First-principles data

r2SCAN on HSE06 geometries run on bixbyite In2O3 [Ia-3], Zr on In's site next to a vacancy of In, charge -1, spin 1/2, on the In site with 6 O at a mean 2.18 Å and the In site with 6 O at a mean 2.19 Å, about C1 symmetry, nucleus: In with 6 O at 2.10 to 2.27 Å, 2.22 Å from the atom with the most spin (remark: this charge is never the stable one; the isotropic part lacks core polarization) finished: isotropic ¹¹⁵In hyperfine coupling a = -79.2 MHz, axial ¹¹⁵In hyperfine coupling b (A∥ = a + 2b) = -2.75 MHz